Computed values

GGA-PBE run on Ba2ScNbO6 [Pmm2], +1.2% biaxial strain in the (010) plane (remark: doubtful) finished: CBM effective mass = 1.01 m_0
PW91 run on zinc-blende SiC, uniaxial strain ε = +2% along [110] finished: CBM effective mass = 0.30 m_0; vs experiment: unstrained SiC (zincblende, F-43m): electron mass 0.31 m_e
GGA-PBE run on MoSeTe, ultrathin sheet finished: CBM effective mass = 0.61 m_0
PBE+D3(BJ) run on Al2SeS, ultrathin sheet (remark: doubtful) finished: CBM effective mass = 0.55 m_0
PBE+D3(BJ) run on Al3As2Sb [I-4m2], +1.5% uniaxial strain along [001], other dimensions held finished: CBM effective mass = 0.12 m_0
r²SCAN+D3(BJ) run on PbSiAs2 [R3m] (remark: doubtful: the gap is so narrow that the bands may be inverted) finished: CBM effective mass = 0.32 m_0
GFN1-xTB (tight binding) run on GeSi2N4 [Pm], +0.5% uniaxial strain along [100] (remark: doubtful) finished: CBM effective mass = 1.29 m_0
GGA-PBEsol run on anhydrite (CaSO4) [Cmcm], uniaxial strain ε = +0.8% along [100] finished: CBM effective mass = 0.52 m_0